Calculated properties

We ran PBE0-D3(BJ) on the gas-phase reaction Fe(CO)4(NCMe) → Fe(CO)4 + MeCN (NCMe: acetonitrile) and found that its Fe-N distance to the leaving ligand in the reactant is 1.922 Å, its total Wiberg-Mayer bond order to the leaving ligand is 0.38, its relaxed force constant of the bond that breaks is 173 N/m, its Bader charge on the leaving ligand in the reactant is 0.02 e and its electronic dissociation energy to unrelaxed fragments is 176 kJ/mol. We ran PBE0-D3(BJ) on the gas-phase reaction Fe(acnac)3 → Fe(acnac)2 + acnac (acnac: 4-methylamino-3-penten-2-onato) (remark: a ground state's spin is unsure) and found that its Fe-N distance to the leaving ligand in the reactant is 1.988 Å, its Fe-O distance to the leaving ligand in the reactant is 1.902 Å, its total Wiberg-Mayer bond order to the leaving ligand is 0.81, its Bader charge on the leaving ligand in the reactant is -0.54 e and its electronic dissociation energy to unrelaxed fragments is 341 kJ/mol.